Computed values

Within r2SCAN on HSE06 geometries, interstitial C in wurtzite AlN (space group P63mc) (charge 0, spin 1, about Cs symmetry, nucleus: Al with 3 N at 1.86 to 1.87 Å and 1 C at 1.91 Å, 1.91 Å from the atom with the most spin, mean of 2 alike) (remark: the ground state is unsure) is found to have a ²⁷Al nuclear quadrupole coupling constant (NQCC) of 5.26 MHz and a Voronoi spin population of the atom of 0.079 electrons. Within r2SCAN on HSE06 geometries, zinc substituting for aluminum in α-Al₂O₃ (charge +1, spin 1, about C3 symmetry, nucleus: Al with 6 O at 1.84 to 1.99 Å, 1.99 Å from the atom with the most spin) is found to have a ²⁷Al nuclear quadrupole coupling constant (NQCC) of 3.81 MHz and a Voronoi spin population of the atom of -0.006 electrons. Within PBEsol on HSE06 geometries, a pair made of an aluminum substitutional and the iron interstitial in diamond cubic Si (space group Fd3̄m, #227) (charge 0, spin 3/2, about Cs symmetry, nucleus: Al with 4 Si at 2.38 to 2.49 Å and 1 Fe at 2.46 Å, part of the defect, 2.46 Å from the atom with the most spin) is found to have a ²⁷Al nuclear quadrupole coupling constant (NQCC) of -11.5 MHz and a Voronoi spin population of the atom of 0.081 electrons.